Task: estimate the PBEsol result for K2PdS2 in Cmc21.
Answer: bulk modulus 36 GPa

Q: What does PBEsol give for NiZn2Al6 in P-62m?
A: The bulk modulus is 90 GPa.

Q: What does MACE-MPA-0 (machine-learned potential) give for Ca2ZrSnP2N2 in P2/m?
A: The bulk modulus is 93 GPa.

Q: What does MACE-MPA-0 (machine-learned potential) give for HfTi2Se in Cmcm?
A: The bulk modulus is 149 GPa.

Q: What does PBEsol give for the Sr-In compound Sr2In3 in Fdd2?
A: The bulk modulus is 35 GPa.

Task: estimate the PET-MAD-S 1.6 (machine-learned potential) result for the calcium magnesium tantalum nitride CaMgTaN3 in P21/m.
Answer: bulk modulus 144 GPa

Q: What does EAM (force field) give for the Pd-Au-Ag compound Pd2Au5Ag2 in C2/m?
A: The bulk modulus is 161 GPa.

Q: What does SevenNet-0 (machine-learned potential) give for Mg2ZnHgSi4As8 in Pm?
A: The bulk modulus is 48 GPa.

Q: What does SevenNet-l3i5 (machine-learned potential) give for the Rh-Zn-In compound Rh2ZnIn2 in P4/mbm?
A: The bulk modulus is 119 GPa.

Q: What does SevenNet-0 (machine-learned potential) give for the Pd-Au-Cu compound Pd5AuCu4 in Amm2?
A: The bulk modulus is 157 GPa.

Task: estimate the MACE-MPA-0 (machine-learned potential) result for the copper cadmium aluminum selenide CuCd2AlSe4 in I-4.
Answer: bulk modulus 49 GPa

Task: estimate the HSE06 result for MgAlGaSe2Te2 in C2.
Answer: bulk modulus 38 GPa